Calculated properties

formula  space group  system  functional  result
Pd6B  C2/c  neutral H in an interstitial position (H_{i}), 42-atom simulation cell  N12  density of states within about 0.4 eV of the Fermi level 0.896 states/eV per atom
Ga6Al2N7P  P3m1  -  DFT-PBEsol  density of states within about 0.4 eV of the Fermi level 0.058 states/eV per atom
Ta3MoSi2  Fmm2  -  r2SCAN+SOC  density of states within about 0.4 eV of the Fermi level 0.619 states/eV per atom
AgAl5  P3m1  Cu substitutional on Ag (Cu_{Ag}) (site 2 of 2), 1 in every 8 substituted  r2SCAN+D4  density of states within about 0.4 eV of the Fermi level 0.344 states/eV per atom
MnVCo4Sn6  Immm  -  DFT-r2SCAN  density of states within about 0.4 eV of the Fermi level 0.601 states/eV per atom; spin polarisation near the Fermi level -22.16 %; largest spin moment on one atom 3.506 μB; energy of mixing from MnCo2Sn3 and VCo2Sn3 in the Cmmm structure -4.509 meV/atom
In2PAs  P3m1  neutral In monovacancy (V_{In}), 36-atom simulation cell  DFT-PBEsol  density of states within about 0.4 eV of the Fermi level 0.420 states/eV per atom
Ir4InSe8  I-4m2  Ru substitutional on Ir (Ru_{Ir}), 1 in every 8 substituted  r2SCAN+SOC  density of states within about 0.4 eV of the Fermi level 0.391 states/eV per atom
La2Au3ZnGa4  P-4m2  In substitutional on Ga (In_{Ga}) (site 1 of 3), 1 in every 16 substituted  DFT-PBEsol  density of states within about 0.4 eV of the Fermi level 0.468 states/eV per atom
fluorite-type PtSn2  Fm-3m  Be substitutional on Pt (Be_{Pt}), 1 in every 8 substituted  EV93  density of states within about 0.4 eV of the Fermi level 0.346 states/eV per atom
Hf2CuAs4  P-4m2  neutral As antisite on the Cu site (As_{Cu}), 28-atom simulation cell  rev-vdW-DF2  density of states within about 0.4 eV of the Fermi level 0.341 states/eV per atom
RuCu5  C2/m  neutral Ru vacancy, 30-atom cell  DFT-PBEsol  density of states within about 0.4 eV of the Fermi level 0.587 states/eV per atom
CuAsSe  Pnma  neutral Se vacancy, 24-atom cell  HLE17  density of states within about 0.4 eV of the Fermi level 0.124 states/eV per atom